monoclinic ZrO2 (space group P21/c), Nb on Zr's site next to Sr on Zr's site, charge 0, spin 1/2, about C1 symmetry, nucleus: Zr with 7 O at 1.98 to 2.49 Å, 2.1 Å from the atom with the most spin
functional: DD-PBE0 on HSE06 geometries
remark: this charge is never the stable one; the isotropic part lacks core polarization
⁹¹Zr dipolar hyperfine term T (A∥ = a_iso + 2T): -0.93 MHz

HZO (HfZrO4) (space group Pc, no. 7), La(Hf)-Vac(O), polar orthorhombic phase, Hf and Zr in alternate (001) planes, charge -2, spin 1/2, on the O site with 2 Hf and 1 Zr at a mean 2.11 Å, about C1 symmetry, nucleus: Zr with 6 O at 2.05 to 2.38 Å, 5.06 Å from the atom with the most spin
functional: r²SCAN on HSE06 geometries
remark: hardly checked against measurements for such a metal; the orbital term is left out, and may be large; the isotropic part lacks core polarization; in a test radical the isotropic part was over 25% off the all-electron value
⁹¹Zr dipolar hyperfine term T (A∥ = a_iso + 2T): 1.47 MHz